Calculated properties

V$_{2}$In$_{3}$ [No. 12]
functional: r2SCAN
theoretical band gap: 0.00 eV

GaIn4As5 [Cm]
functional: r²SCAN+D4+SOC
remark: doubtful: the gap is so narrow that the bands may be crossed or inverted
theoretical band gap: 0.07 eV
experimental value: Ga0.2In0.8As (alloy, F-43m): band gap 0.51 eV (film, 300 K, direct, epitaxial single crystal on (100) GaAs, n = 1e17 to 1e18 cm-3, electroreflectance)

AlIn$_{3}$SbAs$_{3}$ [No. 6]
functional: B1WC
theoretical band gap: 0.26 eV

Sr$_{3}$PbSe$_{4}$ [No. 123], -0.5% (001) biaxial strain
functional: HSE06
theoretical band gap: 1.73 eV